Computed values

N occupying the oxygen site in a-InGaZnO4, charge -1, as a nitride ion, with N bonded to Ga at 1.83 Å, In at 2.04 Å, In at 2.04 Å | r²SCAN (remark: a learned potential made the glass; in a larger cell the conduction band may take its electrons) | highest local vibrational mode frequency of the defect (harmonic, frozen host): 770 cm^-1 | Bader partial charge on that nitrogen: -1.55 e